Benchmark for half-Heusler CoMnSb

Lattice constant a
- expt.: 5.9 Å (cubic fluorite-like)
- calculated, DFT-PBE: 5.819 Å
- calculated, DFT-PBEsol: 5.728 Å

Net moment
- expt.: 1.4 μB (saturation moment per atom, C1b)
- expt.: 1.33 μB (saturation moment per atom, C1b)
- calculated, DFT-PBEsol: 1.009 μB/atom
- calculated, optB86b-vdW: 1 μB/atom
- calculated, r2SCAN+rVV10: 1.037 μB/atom
- calculated, DFT-PBE: 1.001 μB/atom
- calculated, DFT-r2SCAN: 1.019 μB/atom
- calculated, revPBE: 1.004 μB/atom
- calculated, DFT (LDA): 0.946 μB/atom